Calculated properties

- Sr2Sc3InO8 (Cm, monoclinic), (100) in-plane biaxial strain of +1.5%: DFT (r2SCAN) E_strained − E_unstrained 4.805 meV atom⁻¹, avg. in-plane stress (+ = tension) 3.932 GPa